Calculated properties

crystal	symmetry	case	method	remark	result
ordered CaAuGa₁.₅Al₀.₅	Cm	at 8 gigapascals	r2SCAN	-	DOS within ~0.2 eV of EF 0.272 states/eV per atom
Ag₂CdSnTe₄	I4̄2m	-	r2SCAN	doubtful: the gap is so narrow that the bands may be crossed or inverted	calculated minimum direct energy gap 0.131 eV